{"formula": "substitutional Si at the Ru site of the Σ5 (310)[001] symmetric tilt grain boundary in CsCl-type RuAl", "case": "segregation site: most compressed Ru, boundary area per solute atom = 0.84 nm²", "xc": "r2SCAN", "remark": "not checked against measurements", "segregation energy from a substitutional site in bulk RuAl (negative if bound) [eV]": 0.75}